formula; space group; case; method; remark; result
N2 adsorbed on the clean Al(111) surface; -; not dissociated, surface concentration 0.91E14 cm-2; r²SCAN+rVV10; this method missed its lab check; adsorption energy (negative if bound) -0.08 eV
3-layer InSe stack in AbbA BccB AbbA stacking order; -; stacking listed bottom to top, anions in uppercase; optB86b-vdW; "not checked against measurements; sensitive to the choice of valence shells"; interlayer binding energy (per interface) 18.85 meV/Å²
clean Si(001)-(2×1) surface; -; band of the rock of SiH2 bonded to Cl and Ge (one mode per cell) at the reacting site after the step SiH3Cl(g) → SiH2Cl* + H* (at the two atoms of one dimer (bare Si and bare Ge)), simulation cell of 2.4 nm²; r²SCAN+rVV10; the product may have lower forms; "harmonic wavenumber 475 cm-1; harmonic wavenumber with D in place of H 368 cm-1"
the transition state of the gas-phase ligand exchange Ti(N(CH3)2)2Cl2 + Al(CH3)3 → Ti(N(CH3)2)2(CH3)Cl + Al(CH3)2Cl; -; singlet path, step 1 of 2; ωB97X-D3(BJ); -; "magnitude of the imaginary frequency 67 cm-1; total Hirshfeld charge on the first reactant's atoms 0.11 e"
ferroelectric orthorhombic hafnium oxide; -; strontium–nitrogen defect pair (Sr_Hf–N_O), charge 0, spin 1/2, on the O site with 3 Hf at a mean 2.10 Å, about C1 symmetry, nucleus: Hf with 6 O at 1.99 to 2.25 Å and 1 N at 2.16 Å, 2.16 Å from the atom with the most spin; PBEsol on HSE06 geometries; "the electron may be partly the host's own; the isotropic part lacks core polarization"; "isotropic ¹⁷⁷Hf hyperfine coupling a -12.4 MHz; axial ¹⁷⁷Hf hyperfine coupling b (A∥ = a + 2b) -0.42 MHz"
HfN; Fm-3m; in tension along [111], other stresses relaxed; r²SCAN; -; "volume change (at 1% tensile strain) 0.4 %; volume change (at 2.5% tensile strain) 1.0 %; volume change (at 5% tensile strain) 2.1 %; volume change (at 7.5% tensile strain) 3.2 %; volume change (at 10% tensile strain) 4.5 %; volume change (at 12.5% tensile strain) 5.9 %"
m-zirconia; -; osmium-on-zirconium substitution (Os_Zr), charge -3, spin 1/2, about C1 symmetry, nucleus: Zr with 7 O at 2.10 to 2.25 Å, 2.9 Å from the atom with the most spin; HSE; "hardly checked against measurements for such a metal; this charge is never the stable one; the isotropic part lacks core polarization"; axial ⁹¹Zr hyperfine coupling b (A∥ = a + 2b) 1.31 MHz
Sn→Al substitution (Sn in place of Al) at the Σ3 (112)[1-10] symmetric tilt GB in CsCl-structure IrAl; -; solute on the Al site 1.3 Å away from the interface plane, boundary area of 0.88 nm² per solute atom; r²SCAN; not checked against measurements; segregation energy from a substitutional site in bulk IrAl (negative if bound) -0.86 eV
gallium phosphide; -; tungsten-on-gallium substitution (W_Ga), charge -1, atom: Ga with 4 P at 2.36 to 2.37 Å, 3.9 Å from the defect; r²SCAN ΔSCF; "such values missed their lab check, which had only other elements; one k-point can split like atoms by about 0.3 eV"; "core-level Ga 2p binding-energy shift (relative to the perfect crystal) -0.49 eV; initial-state part of the Ga 2p shift (relative to the perfect crystal) -0.36 eV; final-state (screening) part of the Ga 2p shift (relative to the perfect crystal) -0.13 eV"
amorphous In-Ga-Zn-O (In:Ga:Zn = 1:4:1); -; "O atom (bonded to 1 In and 2 Ga; 3.14 Å from the defect) at an O vacancy (charge 0; the missing O was bonded to 2 Ga and 1 Zn; nearest metals Zn at 1.3 Å, Ga at 1.5 Å, Ga at 2.9 Å, Ga at 3.2 Å and Ga at 3.3 Å)"; LAK on r²SCAN geometries; "such values missed their lab check; a learned potential made the glass; the sign means little, as η is near 1"; quadrupole coupling C_Q of ¹⁷O -3.49 MHz
a-InGaZnO4 at a surface coverage of 6.9 OH/nm²; -; reaction O-H* + InCp → O-In* + CpH (first ligand exchange), simulation cell of area 1.16 nm²; r²SCAN+rVV10; one patch of a glass that a learned potential made; "H-C distance at the transition state (a bond that the reaction forms) 1.37 Å; In-O distance at the transition state (a bond that the reaction forms) 2.37 Å; O-H distance at the transition state (a bond that the reaction breaks) 1.29 Å; In-C distance at the transition state (a bond that the reaction breaks, shortest of 5) 2.76 Å; In-C distance at the transition state (a bond that the reaction breaks, longest of 5) 3.61 Å; lower bound on the transition state's imaginary frequency 1051 cm-1"
rhombohedral bismuth telluride; -; scandium-on-bismuth substitution (Sc_Bi); DD-RSH-CAM; this method missed its lab check; only stable charge 0.00 e
pristine RuAl (110) facet; -; "C atom (in C14H17Ru; bonded to H, 2 C and Ru; one of 4 alike) of reacted Ru(EtCp)2 (split into C14H17Ru (on Al and Ru) and H (on Ru)), θ = 1.00 nm⁻²"; r²SCAN ΔSCF on r²SCAN+rVV10 geometries; "not checked against measurements; other products may be lower"; "core-level C 1s binding-energy shift (relative to C bonded to H, 2 C and Ru in gaseous Ru(EtCp)2, a weighted mean over 8 such atoms, after adding the adsorbate-free surface's work function) -0.99 eV; initial-state part of the C 1s shift (relative to C bonded to H, 2 C and Ru in gaseous Ru(EtCp)2, a weighted mean over 8 such atoms, after adding the adsorbate-free surface's work function) 1.34 eV; final-state (screening) part of the C 1s shift (relative to C bonded to H, 2 C and Ru in gaseous Ru(EtCp)2, a weighted mean over 8 such atoms, after adding the adsorbate-free surface's work function) -2.33 eV"
AB-type thermal ALD process for Ni2Al3 on Al-terminated Ni2Al3(10-11) (A = Ni(iPr-dad)2, B = Al(C2H5)3); -; doses: 10 Pa for 2 s then 100 Pa for 10 s, with 5 s purges, iPr-dad: 1,4-diisopropyl-1,4-diazabutadiene; a mean-field microkinetic model on r²SCAN+rVV10//rev-vdW-DF2 (worse than guessing on published processes); "this model missed its lab check; the precursor already loosens a ligand as it lands; the model has no sink for the precursor's carbon, so any that stays limits growth; no growth of Ni2Al3, with solid AlN favoured; that may be false, as this functional puts deposition too far uphill"; "net Al growth per cycle (100 °C) 0.00 atoms/nm²; net Ni growth per cycle (100 °C) 0.00 atoms/nm²; net Al growth per cycle (200 °C) 0.00 atoms/nm²; net Ni growth per cycle (200 °C) 0.00 atoms/nm²"
amorphous Ga-Zn oxide (Ga:Zn = 5:1); -; "O atom (neighbours Ga at 1.87 Å (which has 4 O), Ga at 1.87 Å (4 O), Zn at 1.97 Å (4 O); 2.53 Å from the defect) at an O vacancy (charge 0; the missing O was bonded to 2 Ga and 1 Zn; nearest metals Ga at 1.4 Å, Ga at 1.6 Å, Zn at 2.3 Å, Ga at 2.8 Å and Ga at 3.2 Å)"; LAK ΔSCF on r²SCAN geometries; "not checked against measurements; a learned potential made the glass"; core-level O 1s binding-energy shift (relative to its element's mean in the defect-free film) 0.40 eV
bare Pd(111); -; ordered monolayer of the phosphonic acid C18H39O3P (R-PO(OH)2 → RPO3H* + ½ H2, R = octadecyl), 3.81 molecules per nm², 1 per cell; rev-vdW-DF2; r2SCAN+rVV10's magnetism here may be an artefact; "number of gauche bonds in the tails 0 per cell; mean number of bonds to the surface 2 per molecule; mean bond length from the molecule's O to the surface's Pd 2.13 Å"